At the r²SCAN level, melt-quenched amorphous HfAlZrON (26.1 at.% Hf, 7.5 at.% Al, 5.9 at.% Zr, 30.2 at.% O and 30.2 at.% N) (remark: a learned potential made the glass) shows an ε(0) of 22.7. At the r²SCAN level, melt-quenched amorphous IGZO (Ga:In:Zn = 43:31:26) (remark: a learned potential made the glass) shows an ε(0) of 13.2.